First-principles data

r²SCAN run on ScCuIn2 (I4/mmm) finished: distance between the nearest copper and indium atoms = 2.69 Å, distance between the nearest scandium and copper atoms = 2.84 Å, distance between the nearest scandium and indium atoms = 3.10 Å
r²SCAN run on CsAcTa2O7 (P4/mmm) finished: distance between the nearest tantalum and oxygen atoms = 1.78 Å, distance between the nearest actinium and oxygen atoms = 2.75 Å, distance between the nearest cesium and oxygen atoms = 3.22 Å
r2SCAN+rVV10 run on Li3PaSn2Te6 (C2/m) finished: distance between the nearest protactinium and tellurium atoms = 3.00 Å, distance between the nearest lithium and tellurium atoms = 3.01 Å, distance between the nearest tin and tellurium atoms = 3.12 Å
r²SCAN run on Ba2Ca3Ag2 (C2/m) finished: distance between the nearest calcium and silver atoms = 3.14 Å, distance between the nearest barium and silver atoms = 3.50 Å
r²SCAN run on NdCoAsO (P4/nmm) finished: distance between the nearest cobalt and arsenic atoms = 2.31 Å, distance between the nearest neodymium and oxygen atoms = 2.33 Å
r2SCAN+U run on Rb2CdMnF6 (Fm-3m) finished: distance between the nearest manganese and fluorine atoms = 2.11 Å, distance between the nearest cadmium and fluorine atoms = 2.22 Å, distance between the nearest rubidium and fluorine atoms = 3.06 Å
r²SCAN run on TlBi2PuO8 (C2/m) finished: distance between the nearest plutonium and oxygen atoms = 1.86 Å, distance between the nearest thallium and oxygen atoms = 2.02 Å, distance between the nearest bismuth and oxygen atoms = 2.13 Å
r²SCAN run on KRa2BiO5 (Immm) finished: distance between the nearest bismuth and oxygen atoms = 2.12 Å, distance between the nearest radium and oxygen atoms = 2.67 Å, distance between the nearest potassium and oxygen atoms = 3.25 Å
r²SCAN run on Y2WIr3 (P63/mmc) finished: distance between the nearest tungsten and iridium atoms = 2.63 Å, distance between the nearest yttrium and iridium atoms = 3.02 Å
r²SCAN run on ErCo(CN)6 (P63/mmc) finished: distance between the nearest carbon and nitrogen atoms = 1.16 Å, distance between the nearest cobalt and carbon atoms = 1.87 Å, distance between the nearest erbium and nitrogen atoms = 2.32 Å
r²SCAN run on Ca2MnGaS5 (Cmc21) finished: distance between the nearest gallium and sulfur atoms = 2.22 Å, distance between the nearest manganese and sulfur atoms = 2.43 Å, distance between the nearest calcium and sulfur atoms = 2.74 Å
r²SCAN run on LaInGa2 (P4/mmm) finished: distance between the nearest indium and gallium atoms = 3.20 Å, distance between the nearest lanthanum and gallium atoms = 3.20 Å